RPBE + transition-state theory with a kT/h prefactor gives a dangling bond of As3≡Ga• type near the In0.5Ga0.5As(110)/Al2O3 interface (1.2 Å into the In0.5Ga0.5As from interface 1, the upper (110) face of In0.5Ga0.5As against Al2O3, total charge 0, reaction: Ga• + H2O → Ga-OH + H) (remark: one path at one site in one model; the released atom ends up bonded, not free; a carrier stays in the bands, so the reacting atoms have another charge; not checked against measurements) a log10 of the zero-point-corrected reverse rate per second (at 125 °C) of 2.3 and a log10 of the zero-point-corrected reverse rate per second (at 400 °C) of 6.9.
r²SCAN with HSE06 band edges + a polaron self-interaction correction gives a Hf_Al center in GaAl3P4 (P-43m, no. 215) (ordered phase of the alloy, optimal growth conditions for incorporation, chemical potentials of -1.82 eV (Hf) and -0.44 eV (Al) relative to their elemental references) (remark: not checked against measurements) a formation energy with Fermi level at valence band top (charge 0) of 2.66 eV.
PBEsol on HSE06 geometries predicts that the V_Ge-Si_Ge complex in rutile germanium dioxide (charge -3, spin 1/2, about C1 symmetry, nucleus: Ge with 6 O at 1.88 to 1.93 Å, 3.16 Å from the atom with the most spin) has a quadrupole coupling eQVzz/h of ⁷³Ge of 15.5 MHz and a net spin on the atom (in its Voronoi cell) of -0.001 electrons.
HSE06 on r²SCAN+rVV10 geometries gives polar orthorhombic ZrO2 with Sn substituting for 6.25% of the cations (in-plane lattice fixed to the polar phase's (111) plane at +2% biaxial strain, most stable orientation of this phase, one Zr30Sn2O64 special quasirandom structure) (remark: not checked against measurements) a computed band gap (counting any defect levels) of 5.36 eV.
r²SCAN+rVV10 gives the reaction Hf-O + H2 → Hf-H + H-O of one molecule with one Hf-O bond in non-crystalline Hf2Si2O5N2 (at one 2.11 Å bond picked for a low product, with the attacked Hf bonded to 4 O and 2 N, and the leaving O to 3 Hf at angles of 91° and 122° to the bond) (remark: this method missed its lab check on reaction energies; a learned potential made the glass; other bonds change too; the search is unsure in glasses with a metal) a reaction energy (from the free gas and the empty glass, negative if favourable) of -0.28 eV.
PBE0-D3(BJ) on r²SCAN+rVV10 geometries predicts that the reaction As-As + HF → As-F + H-As of one molecule with one As-As bond in non-crystalline As2Se3 (at one typical 2.52 Å bond, attacked As bonded to 2 Se and 1 As, leaving As bonded to 2 Se and 1 As at 93° and 106° to the bond) (remark: a learned potential made the glass; the highest of 3 saddles; a higher saddle may lie on the way) has a computed gap of the cell at Γ (at the transition state) of 2.54 eV.
one-shot HSE06 on r²SCAN+rVV10 orbitals and geometries gives a slab model of the monoclinic HfO2 (111) surface (P21/c, free-standing, 6 cation layers) (unpassivated slab, 1 Si in place of Hf per 49 Å² in-plane cell, dopants in the surface cation plane) (remark: not checked against measurements; the k-mesh can miss a band edge) an ionisation energy (face near the dopants) of 8.06 eV, an ionisation energy (far face) of 7.74 eV, an electron affinity (face near the dopants) of 2.52 eV, an electron affinity (far face) of 2.19 eV and a computed band gap (counting any surface states) of 5.54 eV.
rev-vdW-DF2 gives the reaction Cu(hfac)(vtms)(g) + Al(CH3)3(g) → Cu(s) + Al(hfac)(CH3)2(g) + vtms(g) + CH3(g) (hfac: hexafluoroacetylacetonate, vtms: vinyltrimethylsilane, SiC5H12) (remark: this method missed its lab check, putting depositions too far uphill) an electronic reaction energy of -0.17 eV, a reaction free energy with each gas at 1 bar (200 °C) of -0.96 eV, a reaction free energy with each gas at 1 bar (300 °C) of -1.10 eV and a reaction free energy with each gas at 1 bar (400 °C) of -1.25 eV.